| crystal | symmetry | method | formation energy [eV/atom] |
|---|---|---|---|
| Bi₁₄WO₂₄ | No. 1 | HSE06 hybrid DFT | -1.24 |
| BaRhIn₂ | No. 63 | r2SCAN meta-GGA | -0.59 |
| Ba₂Cu(AsO₄)₂ | No. 12 | r²SCAN+U | -2.14 |
| Ga₂As₂Te₅ | No. 164 | r²SCAN+rVV10 | -0.09 |
| Gd₂Ni₂O₅ | No. 9 | r²SCAN+U | -2.54 |
| Y3ONS2 | C2/m | r2SCAN meta-GGA | -2.69 |
| Ba₂CaP₂ | No. 36 | HSE06 hybrid DFT | -1.21 |
| NaMn₃Cl₈ | No. 12 | r²SCAN+rVV10 | -1.64 |